Computed values

According to RPBE, lateral Re diffusion within the coincidence-lattice interface of Rh(111) on Ti-terminated TiN(111) (16:13 coincidence cell, rotation angle 13.9°, TiN strained by -0.4% and -0.4%) (remark: the same calculation in r2SCAN missed its lab check; an idealized interface; metastable, as the host can rebuild around the defect; not relaxed in its magnetic state) has an E$_m$ of the substitutional Re–Rh vacancy pair along [$\bar{1}$01] of 2.54 eV and an E$_m$ of the substitutional Re–Rh vacancy pair along [1$\bar{2}$1] of 2.54 eV.
According to GGA-PBEsol, volume diffusion of Re in fcc Rh (remark: the same calculation in r2SCAN missed its lab check; not relaxed in its magnetic state) has an E$_m$(Re_Rh–V_Rh) of 2.84 eV.